Simulation summary

Calculations on interstitial O in bixbyite In2O3 (Ia-3) with HSE06 yield a zero phonon line (electron capture at charge +1) of 1.65 eV, a relaxation energy (electron capture at charge +1) of 1.46 eV, a mean phonon energy (electron capture at charge +1) of 96 meV, a lower bound on the Huang Rhys factor (electron capture at charge +1) of 15.1 and a classical barrier to nonradiative capture (electron capture at charge +1) of 0.01 eV.
Calculations on the (10-1) surface of KMnF4·H2O (C2/c) (ending in H over HO) with r2SCAN+U yield a moment within spheres of topmost atoms (Mn) of 3.23 μB.
With HSE06, we obtain for the (33-1) surface of Mg3TeSe2 (Cc) (ending in Mg over Mg2TeSe2, from the bulk band edges) an electron affinity of 3.22 eV.
With r2SCAN+rVV10, we obtain for monoclinic CsSbPo2 (P21/c) a formation energy of -0.50 eV/atom.